According to LAK + Landauer transport, the O-decorated Σ3(111)/[1-10] coherent twin GB in fcc-Ir (substituting for Ir, 3.12 solute atoms per nm²) (remark: the same calculation in r2SCAN missed its lab check on pure metals' clean boundaries; may not be converged) has a RA_doped − RA_clean of 0.307 fΩ m², a RA of 0.406 fΩ m², a R̄ of 43.0 % and an area-normalised Landauer conductance, G/A of 1.058 ×10¹⁵ S/m².
According to PBEsol + Landauer transport, Ti at the Σ3 (112)[1-10] twin (coherent, symmetric tilt) in bcc W (substituting for W, 8.13 solute atoms per nm²) (remark: the same calculation in r2SCAN missed its lab check on pure metals' clean boundaries; the solute hardly binds there; the solute's site lies off the boundary plane; the solute changed the boundary's structure; the functionals differ widely on the added resistance; may not be converged) has a RA_doped − RA_clean of 0.12 fΩ m², a RA of 1.08 fΩ m², a R̄ of 50.0 % and an area-normalised Landauer conductance, G/A of 0.4609 ×10¹⁵ S/m².
According to PBEsol + Landauer transport, Co on the Ni site at the (101) twin boundary in MnP-type NiSi (1.98 solute atoms per nm²) (remark: the same calculation in r2SCAN missed its lab check on pure metals' clean boundaries; a lower structure may exist; the solute hardly binds there; the solute's site lies off the boundary plane; may not be converged) has a RA_doped − RA_clean of 0.29 fΩ m², a RA of 1.90 fΩ m², a R̄ of 54.5 % and an area-normalised Landauer conductance, G/A of 0.2872 ×10¹⁵ S/m².
According to LAK + Landauer transport, the tin-containing Σ = 7 (321)[-111] symmetrical tilt boundary in body-centred cubic Mo (substituting for Mo, 1.08 solute atoms per nm²) (remark: the same calculation in r2SCAN missed its lab check on pure metals' clean boundaries; may not be converged) has a RA_doped − RA_clean of 0.068 fΩ m², a RA of 0.870 fΩ m², a R̄ of 49.9 % and an area-normalised Landauer conductance, G/A of 0.5738 ×10¹⁵ S/m².
According to PBEsol + Landauer transport, Cl at the Σ9 symmetric tilt GB in fcc Rh with boundary plane (114) and tilt axis [1-10] (substituting for Rh, 0.82 solute atoms per nm²) (remark: the same calculation in r2SCAN missed its lab check on pure metals' clean boundaries; may not be converged) has a RA_doped − RA_clean of 0.058 fΩ m², a RA of 0.477 fΩ m², a R̄ of 52.9 % and an area-normalised Landauer conductance, G/A of 1.109 ×10¹⁵ S/m².
According to PBEsol + Landauer transport, the (211) twin boundary in θ-CuAl2 with Zn at the Cu site (1.36 solute atoms per nm²) (remark: the same calculation in r2SCAN missed its lab check on pure metals' clean boundaries; may include another fault beside the boundary; may not be converged) has a RA_doped − RA_clean of 0.012 fΩ m², a RA of 0.879 fΩ m², a R̄ of 46.4 % and an area-normalised Landauer conductance, G/A of 0.5285 ×10¹⁵ S/m².
According to r²SCAN + Landauer transport, Mg in the Σ19 (331)[1-10] symmetrical tilt grain boundary of fcc Al (substituting for Al, 5.75 solute atoms per nm²) (remark: this method missed its lab check on pure metals' clean boundaries; may not be converged) has a RA_doped − RA_clean of 0.123 fΩ m², a RA of 0.496 fΩ m², a R̄ of 40.5 % and an area-normalised Landauer conductance, G/A of 0.8156 ×10¹⁵ S/m².
According to LAK + Landauer transport, Al substituting for Si at the (101) twin boundary in C54 TiSi2 (2.49 solute atoms per nm², with a the shortest axis and c the longest) (remark: the same calculation in r2SCAN missed its lab check on pure metals' clean boundaries; may not be converged) has a RA_doped − RA_clean of -0.005 fΩ m², a RA of 0.960 fΩ m², a R̄ of 38.3 % and an area-normalised Landauer conductance, G/A of 0.3993 ×10¹⁵ S/m².
At the r²SCAN + Landauer transport level, W substituting for Sc at the Σ3 (112)[1-10] symmetric tilt grain boundary in L12 Al3Sc (0.61 solute atoms per nm²) (remark: this method missed its lab check on pure metals' clean boundaries; may not be converged) shows a RA_doped − RA_clean of 0.11 fΩ m², a RA of 1.89 fΩ m², a R̄ of 51.5 % and an area-normalised Landauer conductance, G/A of 0.2725 ×10¹⁵ S/m².
At the LAK + Landauer transport level, ruthenium replacing molybdenum at a (112)[1-10] symmetrical tilt boundary in C11b MoSi2 (1.22 solute atoms per nm²) (remark: the same calculation in r2SCAN missed its lab check on pure metals' clean boundaries; the functionals differ widely on the added resistance; may not be converged; sensitive to the cell, as the crystal has few channels) shows a RA_doped − RA_clean of 3.8 fΩ m², a RA of 20.2 fΩ m², a R̄ of 70.1 % and an area-normalised Landauer conductance, G/A of 0.03474 ×10¹⁵ S/m².
At the PBEsol + Landauer transport level, Ag at the (11-22)[1-100] symmetric tilt grain boundary in hcp Ru (substituting for Ru, 1.06 solute atoms per nm²) (remark: the same calculation in r2SCAN missed its lab check on pure metals' clean boundaries; may not be converged) shows a RA_doped − RA_clean of 0.061 fΩ m², a RA of 0.455 fΩ m², a R̄ of 43.2 % and an area-normalised Landauer conductance, G/A of 0.9499 ×10¹⁵ S/m².
According to r²SCAN + Landauer transport, substitutional W on the Al site of the Σ9(221)[1-10] symmetric tilt grain boundary in CsCl-type NiAl (1.35 solute atoms per nm²) (remark: this method missed its lab check on pure metals' clean boundaries; a lower structure may exist; may not be converged) has a RA_doped − RA_clean of 0.1 fΩ m², a RA of 1.21 fΩ m², a R̄ of 56.3 % and an area-normalised Landauer conductance, G/A of 0.4635 ×10¹⁵ S/m².